{"formula": "freestanding HfO2 membrane with (112) faces and 8 cation layers, derived from the tetragonal P42/nmc polymorph", "case": "hkl in the 3.6 × 3.6 × 5.2 Å cell setting, 1×2 surface supercell, pristine surfaces", "xc": "one-shot HSE06 on r2SCAN+rVV10 orbitals and geometries", "remark": "not checked against measurements", "polymorph energy of the bulk from which the slab was cut, measured from the monoclinic (P21/c) bulk [meV per cation]": 155.5}